First-principles data

| compound | case | method | remark | d_min(Hf–O) [Å] | longest Hf–O bond [Å] | d_min(Hf–F) [Å] | longest Hf–F bond [Å] | length of the Hf-Cl bond to the adsorbed species [Å] |
|---|---|---|---|---|---|---|---|---|
| F-terminated m-HfO2(-111) (18.3 F nm⁻²) | surface Hf atom (bonded to 3 O and 4 F, and to Cl of the adsorbate; 2.0 Å below the adsorbate-free surface's top heavy atom) beside intact adsorbed ZrCl4, at a coverage of 0.76/nm² | r2SCAN+rVV10 | the surface is metastable, as it has a lower form; partly dissociated, with a bond stretched by over 18% | 1.96 | 2.30 | 2.07 | 2.44 | 2.53 |